First-principles data

Q: What does DFT (r2SCAN) give for Y2InC in P63/mmc?
A: The wavelength of the dip in R(λ) is 400 nm and the reflectance at the dip minimum is 29 %.

Q: What does DFT (r2SCAN) give for Sc₃PdAg₂ in P4/mmm, tetragonal?
A: The wavelength of the dip in R(λ) is 490 nm and the reflectance at the dip minimum is 29 %.